{"compound": "V_Ga near the interface of SiO2 on polar Al0.25Ga0.75N surfaces", "system": "interface 1 (SiO2 against metal-polar (0001) Al0.25Ga0.75N), 5.8 Å into Al0.25Ga0.75N, bonded to 4 N", "method": "TASK", "remark": "one site in one model; the defect moves or rebonds away from this site; includes a wider rearrangement of the stack; not converged with the cell's size; an unsure charge correction; a broken-symmetry spin state; the same calculation in HSE06 missed its lab check", "U_eff (q = +2) [eV]": -1.82}
{"compound": "O2 as a molecular interstitial in an amorphous oxide with cation composition In:Zn = 2:1", "system": "mean over sites next to voids", "method": "HSE06 (relaxed in HSE06)", "remark": "a learned potential made the glass; not checked against measurements, and a related check on crystals missed", "U_eff [eV]": 0.32}
{"compound": "Ga vacancy near the interface of a SiO2 layer on a GaN(1-100) substrate", "system": "in GaN, 6.3 Å from interface 1, bonded to 4 N atoms", "method": "TASK", "remark": "one site in one model; the defect moves or rebonds away from this site; the same calculation in HSE06 missed its lab check", "U_eff (q = +3) [eV]": 1.69}
{"compound": "As vacancy near the interface of pseudomorphic Al0.25Ga0.75As on GaAs(001)", "system": "in GaAs, 0.7 Å from interface 1, bonded to 4 Ga atoms", "method": "DFT-r2SCAN", "remark": "one site in one model; the defect moves or rebonds away from this site; not converged with the cell's size; the same calculation in HSE06 missed its lab check", "U_eff (q = -1) [eV]": 0.36, "U_eff (q = -2) [eV]": -0.25}
{"compound": "N on O's site in amorphous Ga-Zn oxide (Ga:Zn = 5:1)", "system": "at an O site originally bonded to Ga at 1.81 Å, Ga at 1.92 Å, Zn at 2.02 Å", "method": "HISS", "remark": "a learned potential made the glass; not checked against measurements, and a related check on crystals missed; a single hole may be bound too weakly; one site in one model", "U_eff [eV]": 0.15}
{"compound": "interstitial oxygen close to the interface of a-HfO2 on 1L MoS2", "system": "0.1 Å into the monolayer MoS2 from interface 2, bonded to 3 Hf at charge +2, bonded to 3 Hf at charge -2", "method": "HSE06+D3(BJ)", "remark": "one site in one model; includes a wider rearrangement of the stack; the defect moves or rebonds away from this site; this method missed its lab check", "U_eff (q = +1) [eV]": -1.02}
{"compound": "C on Si's site near the interface of nitrided SiO2 on the polar faces of 4H-SiC", "system": "1.1 Å into the 4H-SiC from interface 2, the C face, (000-1), of 4H-SiC against nitrided SiO2, at a site bonded to 2 C + 2 N", "method": "HISS", "remark": "one site in one model; includes a wider rearrangement of the stack; its rebonding leaves an atom further out short of a bond; the same calculation in HSE06 missed its lab check", "U_eff (q = 0) [eV]": 0.00}
{"compound": "self-trapped holes (a peroxide at charge +2) in amorphous In-Ga-Zn oxide (In:Ga:Zn = 1:1:2)", "system": "spread over atoms within a few Å of an O site at the valence-band edge, originally coordinated by Zn at 1.95 Å, Zn at 2.02 Å, In at 2.12 Å and In at 2.35 Å", "method": "HSE06 (relaxed in HSE06)", "remark": "a learned potential made the glass; not checked against measurements, and a related check on crystals missed; one site in one model", "U_eff [eV]": -0.51}
{"compound": "interstitial O near the orthorhombic Hf0.5Zr0.5O2(100)/amorphous SiO2 interface", "system": "3.0 Å into the orthorhombic Hf0.5Zr0.5O2 from interface 2, bonded to 1 Hf + 2 Zr at charge +1, bonded to 1 Hf + 2 Zr at charge -2", "method": "DFT-HSE06", "remark": "one site in one model; the defect moves or rebonds away from this site; its depth differs with its charge; this method missed its lab check", "U_eff (q = -1) [eV]": -1.29}
{"compound": "substitutional nitrogen (N_O) near the interface in an amorphous Al2O3-on-In3GaZn2O8 stack, both layers amorphous", "system": "site in the amorphous In3GaZn2O8 film, 2.4 Å off interface 1, bonds to 2 gallium and 1 zinc", "method": "TASK", "remark": "one site in one model; includes a wider rearrangement of the stack; not converged with the cell's size; its depth differs with its charge; the same calculation in HSE06 missed its lab check", "U_eff (q = +4) [eV]": -0.52}
{"compound": "N vacancy in the near-interface region of Si3N4 on polar-face GaN", "system": "1.8 Å from the N-face GaN (000-1) interface (interface 2) into the amorphous Si3N4, bonded to 3 Si", "method": "TASK", "remark": "one site in one model; the same calculation in HSE06 missed its lab check", "U_eff (q = +2) [eV]": 0.81, "U_eff (q = +1) [eV]": 1.42, "U_eff (q = 0) [eV]": -1.43}
{"compound": "interstitial-type O defect near the boundary of non-crystalline HfO2 on non-crystalline In2O3", "system": "3.4 Å from interface 2 in a-HfO2, coordinated by 3 Hf and 1 O in the 0 charge state and by 3 Hf in the -2 charge state", "method": "TASK", "remark": "one site in one model; its depth differs with its charge; the same calculation in HSE06 missed its lab check", "U_eff (q = -1) [eV]": -0.59}
{"compound": "interstitial O near the interface of ZrO2/SiO2 on Si(001)", "system": "2.4 Å into the amorphous SiO2 from interface 3, the second interface of SiO2 with ZrO2, bonded to 2 Si at charge 0, bonded to 2 Si at charge -2", "method": "DFT-r2SCAN", "remark": "one site in one model; the defect moves or rebonds away from this site; not converged with the cell's size; the same calculation in HSE06 missed its lab check", "U_eff (q = -1) [eV]": -0.66}
{"compound": "substitutional nitrogen (N_O) near the interface in an amorphous HfO2-on-In3GaZn2O8 stack, both layers amorphous", "system": "0.5 Å from interface 1 in a-In3GaZn2O8, coordinated by 1 Ga, 1 Hf and 1 Zn", "method": "TASK", "remark": "one site in one model; includes a wider rearrangement of the stack; not converged with the cell's size; its depth differs with its charge; the same calculation in HSE06 missed its lab check", "U_eff (q = +4) [eV]": -1.00, "U_eff (q = +3) [eV]": 1.38}
{"compound": "interstitial O near the interface of amorphous HfO2 on amorphous InGa3Zn2O8", "system": "0.0 Å into the amorphous HfO2 from interface 2, bonded to 2 O at charge +2, bonded to 2 Hf + 1 In + 1 Zn at charge -2", "method": "TASK", "remark": "one site in one model; includes a wider rearrangement of the stack; the defect moves or rebonds away from this site; not converged with the cell's size; the same calculation in HSE06 missed its lab check", "U_eff (q = -1) [eV]": -0.90}
{"compound": "interstitially incorporated H close to where the SiO2 film meets the Si(001) substrate in model 2", "system": "interface 1, 1.3 Å deep in Si, 2 bonded Si neighbours when charged +1, 1 when charged -1", "method": "HISS", "remark": "one site in one model; the same calculation in HSE06 missed its lab check", "U_eff (q = 0) [eV]": 0.55}
{"compound": "substitutional nitrogen (N_O) near the interface in an amorphous Al2O3-on-InGaZnO4 stack, both layers amorphous", "system": "d = 5.2 Å from interface 2 into a-Al2O3, local coordination 3 × Al", "method": "TASK", "remark": "one site in one model; includes a wider rearrangement of the stack; not converged with the cell's size; an unsure charge correction; the same calculation in HSE06 missed its lab check", "U_eff (q = +2) [eV]": 0.02}
{"compound": "interstitial O near the interface of amorphous Al2O3 on bixbyite In2O3(001)", "system": "7.5 Å into the bixbyite In2O3 from interface 1, bonded to 1 In + 2 O at charge +2, bonded to 4 In at charge -2", "method": "DFT-r2SCAN", "remark": "one site in one model; the defect moves or rebonds away from this site; its depth differs with its charge; the same calculation in HSE06 missed its lab check", "U_eff (q = -1) [eV]": -0.43}
{"compound": "H interstitial near the interface of pseudomorphic Al0.5Ga0.5N with GaN(0001)", "system": "site in GaN, distance to interface 1 = 2.7 Å, GaN(0001) of Ga polarity next to Al0.5Ga0.5N, q = +1: bound to 1 N, q = -1: bound to 3 Ga", "method": "DFT-HSE06", "remark": "one site in one model; its depth differs with its charge; this method missed its lab check", "U_eff (q = 0) [eV]": -1.76}
{"compound": "an N vacancy near the interface of amorphous Al2O3 on amorphous Si3N4", "system": "4.1 Å into the amorphous Si3N4 from interface 2, at a site bonded to 2 Si", "method": "TASK", "remark": "one site in one model; its rebonding leaves an atom further out short of a bond; not converged with the cell's size; the same calculation in HSE06 missed its lab check", "U_eff (q = +2) [eV]": -0.54}
{"compound": "interstitial H in the HfO2/Ge(001) interface region", "system": "depth 7.0 Å in Ge at interface 1 (top (001) Ge face against HfO2), bonded to 2 Ge in charge state +1 and to 1 Ge in charge state -1", "method": "TASK", "remark": "one site in one model; the same calculation in HSE06 missed its lab check", "U_eff (q = 0) [eV]": -0.22}
{"compound": "interstitial H near the interface of monoclinic ZrO2(001) on amorphous SiO2", "system": "0.4 Å into the amorphous SiO2 from interface 1, bonded to 1 O at charge +1, bonded to 2 Zr at charge -1", "method": "HISS", "remark": "one site in one model; the H stays a proton, with its electrons on the stack's own atoms; its depth differs with its charge; the same calculation in HSE06 missed its lab check", "U_eff (q = 0) [eV]": -1.64}
{"compound": "Si on Hf's site near the interface of monoclinic HfO2(001) on amorphous SiO2", "system": "site 3.9 Å inside monoclinic HfO2, counted from interface 1, coordinated to 7 O", "method": "HISS", "remark": "one site in one model; includes a wider rearrangement of the stack; the same calculation in HSE06 missed its lab check", "U_eff (q = 0) [eV]": 3.74}
{"compound": "V_Ga near the interface of Al2O3 with the As-terminated (001) face of In0.5Ga0.5As", "system": "interface 1 (Al2O3 on the upper As-terminated (001) face of In0.5Ga0.5As), 8.3 Å into In0.5Ga0.5As, bonded to 4 As", "method": "DFT-HSE06", "remark": "one site in one model; the defect moves or rebonds away from this site; not converged with the cell's size; a broken-symmetry spin state; this method missed its lab check", "U_eff (q = 0) [eV]": -0.13, "U_eff (q = -1) [eV]": -0.60}